Calculated properties

| Formula | Space group | Case | Functional | Remark | Result |
|---|---|---|---|---|---|
| alpha-quartz SiO2 | P3221 | vacancy of Si, charge -1, spin 1/2, about C1 symmetry, nucleus: O with 1 O at 1.44 Å and 1 Si at 1.74 Å, part of the defect, 2.92 Å from the atom with the most spin | HSE06 | this charge is never the stable one | isotropic ¹⁷O hyperfine coupling a -1.20 MHz; axial ¹⁷O hyperfine coupling b (A∥ = a + 2b) -2.05 MHz; quadrupole coupling eQVzz/h of ¹⁷O -20.4 MHz; field-gradient asymmetry η 0.33; net spin on the atom (in its Voronoi cell) 0.007 electrons; net p spin on the atom (in its PAW sphere) 0.005 electrons |
| monoclinic HfO2 | P21/c | Co on Hf's site, charge -2, spin 3/2, about C1 symmetry, nucleus: O with 2 Hf at 1.98 to 2.05 Å and 1 Co at 2.09 Å, 2.09 Å from the atom with the most spin | DD-PBE0 on HSE06 geometries | - | isotropic ¹⁷O hyperfine coupling a -13.2 MHz; axial ¹⁷O hyperfine coupling b (A∥ = a + 2b) -2.43 MHz; quadrupole coupling eQVzz/h of ¹⁷O -1.30 MHz; net spin on the atom (in its Voronoi cell) 0.032 electrons |
| α-Al2O3 | R-3c | C on O's site next to N on O's site, charge +2, spin 1/2, about C1 symmetry, nucleus: O with 1 C at 1.49 Å and 3 Al at 1.87 to 2.09 Å, 1.49 Å from the atom with the most spin | HSE06 | - | isotropic ¹⁷O hyperfine coupling a -7.08 MHz; axial ¹⁷O hyperfine coupling b (A∥ = a + 2b) -9.91 MHz; quadrupole coupling eQVzz/h of ¹⁷O -7.60 MHz; field-gradient asymmetry η 0.41; net spin on the atom (in its Voronoi cell) 0.051 electrons; net s spin on the atom (in its PAW sphere) 0.001 electrons |
| rutile germanium dioxide | No. 136 | vacancy-F pair (V_{Ge}–F_{O}), charge -2, spin 1/2, about Cs symmetry, nucleus: O with 3 Ge at 1.87 to 1.92 Å, 2.65 Å from the atom with the most spin, mean of 2 alike | DD-PBE0 on HSE06 geometries | - | isotropic ¹⁷O hyperfine coupling a -3.95 MHz; axial ¹⁷O hyperfine coupling b (A∥ = a + 2b) -3.65 MHz; quadrupole coupling eQVzz/h of ¹⁷O 7.63 MHz; net spin on the atom (in its Voronoi cell) 0.017 electrons |